Calculated properties

Within rVV10, CuGa4AlTe8 (P-42m) (remark: doubtful: the gap is so narrow that the bands may be inverted) is found to have a hole effective mass m_h* harmonically averaged over directions of 0.718 m_e.